Simulation summary

We ran r2SCAN on Ti3TaC [#12] and found that its crystallographic density Dx is 7.39 g/cm³, its E_hull (compound itself excluded from the hull) is 100 meV/atom, its E_coh per atom is 6.28 eV atom⁻¹ and its total density of states (TDOS) at EF is 1.02 per eV per atom.
We ran r2SCAN on Sr2RuNbO6 [#98] (remark: the magnetic order is undecided) and found that its FM stabilisation energy against the most favourable competing order is 2 meV per magnetic atom.
When the (311) surface of Fe3Ni [P4/mmm] is calculated with r2SCAN, the E_surf is 2.53 J/m2.
We ran r²SCAN+rVV10 on Sc2SnSiSe6 [#2] and found that its V/N is 26.4 Å³ per atom.
Experiment gives MgSO4 (phase not stated) a cohesive energy of 2708.1 kJ/mol (enthalpy of atomisation at 298 K). We ran diffusion Monte Carlo on cohesion (with LDA's fixed nodes) on α-MgSO4 and found that its diffusion Monte Carlo cohesive energy is 4.74 eV atom⁻¹.
We ran r²SCAN+rVV10 on In3SbS4 [#62] and found that its crystallographic density Dx is 4.80 g/cm³, its E_hull (compound itself excluded from the hull) is 59 meV/atom and its E_coh per atom is 3.49 eV atom⁻¹.
We ran r²SCAN+U, by a search for non-collinear orders on NaFe3Pt2O9 [#193] and found that its total magnetic moment allowing for noncollinear order is 0.00 μB per formula unit.
When BeCN2 [Pna21] is calculated with AFQMC on cohesion (with the RPA's size correction), the cohesive energy from auxiliary-field quantum Monte Carlo is 5.69 eV atom⁻¹ and the relative correlation contribution to the cohesive energy is 38 %.
When CuO2 [#15] is calculated with HSE06, the average altermagnetic splitting ⟨ΔE⟩ from HSE06 is 0.261 eV.
When TaMoC2 [R-3m] is calculated with r2SCAN, the V/N is 10.7 Å³ per atom.
When MnFeB [#63] is calculated with r2SCAN, the bulk modulus K is 174 GPa.
When KMn3O6 [#63] is calculated with r²SCAN+U+rVV10, the V/N is 13.9 Å³ per atom.
We ran HSE06+D3 on MgGeO2(OH)2 [#8] and found that its E_hull (compound itself excluded from the hull) is 38 meV/atom.
When Ag4ZnS3 [#4] is calculated with r²SCAN+rVV10, the crystallographic density Dx is 6.60 g/cm³, the E_hull (compound itself excluded from the hull) is 30 meV/atom and the E_coh per atom is 3.24 eV atom⁻¹.
When Zr2Be2Te [P-6m2] is calculated with r2SCAN, the crystallographic density Dx is 6.10 g/cm³, the E_hull (compound itself excluded from the hull) is 13 meV/atom, the E_coh per atom is 4.81 eV atom⁻¹ and the total density of states (TDOS) at EF is 0.73 per eV per atom.
We ran r2SCAN on CaNi5 [#191] and found that its shear modulus is 71 GPa and its elastic modulus is 183 GPa.